{"compound": "CuAu-I ordered In0.5Ga0.5As", "system": "H_i–V_In pair, In and Ga in alternate (001) planes (the real alloy is mostly random), charge -2, Cs symmetry, local vibrational mode: the 3rd highest of 3, a bend or wag of H across its bond to As", "method": "HSE06 at r2SCAN's lattice", "harmonic frequency calculated in the 64-atom host supercell with one k-point [1/cm]": 533}
{"compound": "the aqueous cleavage of the Ge-H bond of GeH(SiH3)2-H (a cluster model of SiGe) by water (helped by H3PO4)", "system": "3 further explicit waters, etchant at 1 mol/L, direct path with no adduct", "method": "ωB97M-V/SMD//B3LYP-D4", "remark": "this method missed its lab check; ωB97M-V's barriers for Ge and SiGe are far above those from measured etch rates", "electronic part (gas phase) of the Gibbs activation barrier at 25 °C [kJ/mol]": 62.3, "implicit solvation contribution to the free energy barrier at 25 °C [kJ/mol]": 34.2, "ZPE correction to the activation free energy at 25 °C [kJ/mol]": -0.4, "thermal enthalpy contribution to ΔG‡ at 25 °C [kJ/mol]": 0.6, "entropic contribution (−TΔS‡) to the Gibbs free energy of activation at 25 °C [kJ/mol]": 53.1}
{"compound": "ordered Hf0.5Zr0.5O2", "space_group": "Pc, No. 7", "system": "V_O–Y_Zr pair, O position, neighbour shell 1 Hf + 2 Zr averaging 2.11 Å, spin moment 1 μB at q = -2, 0 μB at q = -3", "method": "HISS", "remark": "one charge is never the lowest (negative U); the pair isn't bound at some charges; such values missed their lab check", "vertical photoionization energy for electron emission from charge state -3 [eV]": 1.46}
{"compound": "anatase TiO2", "space_group": "I41/amd", "system": "Al on Ti's site, net spin 1 μB at charge 0 and 0 μB at charge -1", "method": "HSE06", "remark": "the same atoms are lower as another defect; the host also self-traps holes; such energies were too low in their lab check", "vertical photoionization energy for hole emission from charge state 0 [eV]": 2.34}
{"compound": "P replacing Si at the coincidence interface between tetragonal MoSi2 (110) and β-phase Si3N4 (0001)", "system": "areal solute density 1/0.53 nm⁻², commensurate 3:1 surface cells, θ = 29.9°, ε(Si3N4) = 3.1%, 2.8%", "method": "r2SCAN", "remark": "this method missed its lab check; an idealized interface, with no sites tried inside the Si3N4; the fracture surfaces are metastable", "Rice-Wang embrittlement energy per solute atom, signed negative for embrittlers and positive for cohesion enhancers, solute ending up on the MoSi2 fracture surface [eV]": 0.33, "change in work of separation per unit area, solute on the MoSi2 fracture surface [J m-2]": 0.10}
{"compound": "bare Mo(110)", "system": "C atom (bonded to H, O and 2 C; one of 4 alike) of intact adsorbed Hf(OiPr)4, coverage 0.65 per nm²", "method": "r2SCAN+rVV10", "d_C-H [angstrom]": 1.10, "d_C-O [angstrom]": 1.44, "d_C-C [angstrom]": 1.51, "Δz above the uppermost heavy atom of the adsorbate-free surface [angstrom]": 3.1}
{"compound": "SnSSe monolayer (Se-Sn-S from the bottom) on HfSe2, the upper layer displaced by 5/12 of the long diagonal of the cell relative to AbC CaB stacking", "system": "sites lettered from the bottom, anions upper-case, strained to a shared lattice, AbC AbC at 1/3", "method": "r2SCAN+rVV10", "remark": "not checked against measurements", "stacking energy relative to AbC AbC [meV per unit cell]": 9.91, "vertical separation between the closest atomic planes of neighboring layers [angstrom]": 3.217, "electrostatic potential of the top vacuum region relative to the bottom one [mV]": -300.9}
{"compound": "the reaction WCl5(g) + 5/3 NH3(g) → W(s) + 5/6 N2(g) + 5 HCl(g)", "method": "CCSD(T) with measured sublimation enthalpies", "ΔH(298 K) of reaction [eV]": 0.68}